Compound  System  Functional  Remark  Frequency of the a-polarised soft phonon [cm⁻¹]  Frequency of the soft mode polarized along b [cm⁻¹]  Soft-mode frequency (E ∥ c) [cm⁻¹]  Soft-mode fraction of the ionic dielectric constant along a  Fraction of the b-axis ionic permittivity due to the soft mode  c-axis soft-mode contribution normalized to the c-axis ionic dielectric constant
perovskite LaLuO3  (111) film at +2% biaxial strain, space group P21/c, pseudocubic axes a ≤ b ≤ c  r2SCAN+rVV10  this method missed its lab check; r2SCAN+rVV10 missed a lab check of how strain shifts anatase's soft mode  130  130  89  0.17  0.17  0.35
(P, Li) co-doped rutile TiO$_{2}$ with 3 P and 1 Li on Ti sites in 16 formula units  lowest arrangement found, stress-free, space group P1, the ideal rutile cell's axes a ≤ b  r2SCAN+rVV10  this method missed its lab check; the rutile cell can't hold a distortion that may lower it; the cell is polar, so this may be a frozen ferroelectric's response; undoped rutile TiO2 comes out much too soft  82  82  118  0.12  0.17  0.08
TiO$_{2}$ (anatase, 16 f.u.) with Ti partially replaced by 1 Bi and 1 Ta  lowest arrangement found, stress-free, space group P1, the ideal anatase cell's axes a ≤ b  PBEsol  the same calculation in r2SCAN+rVV10 missed its lab check; the cell is polar, so this may be a frozen ferroelectric's response  246  222  289  0.14  0.19  0.18
(Y, V) co-doped rutile TiO$_{2}$ with 1 Y and 1 V on Ti sites in 16 formula units  lowest arrangement found, stress-free, space group Cm, the ideal rutile cell's axes a ≤ b  PBEsol  the same calculation in r2SCAN+rVV10 missed its lab check; the rutile cell can't hold a distortion that may lower it; the cell is polar, so this may be a frozen ferroelectric's response; its symmetry isn't settled; undoped rutile TiO2 comes out much too soft  -4  -4  67  0.47  0.47  0.29
perovskite-type NaTaO$_{3}$  (111) film at 0% biaxial strain, space group P21/c, pseudocubic axes a ≤ b ≤ c  r2SCAN+rVV10  this method missed its lab check; functionals give different space groups; its force constants are noisier than usual; r2SCAN+rVV10 missed a lab check of how strain shifts anatase's soft mode; the soft mode is very sensitive to the pseudopotentials  101  101  64  0.68  0.68  0.15
rutile-structured TiO$_{2}$ with Y-for-Ti and Cl-for-O substitutions (1 and 1, respectively, per 16-f.u. supercell)  lowest arrangement found, stress-free, space group Cm, the ideal rutile cell's axes a ≤ b  PBEsol  the same calculation in r2SCAN+rVV10 missed its lab check; the rutile cell can't hold a distortion that may lower it; the cell is polar, so this may be a frozen ferroelectric's response; undoped rutile TiO2 comes out much too soft  59  59  75  0.50  0.50  0.32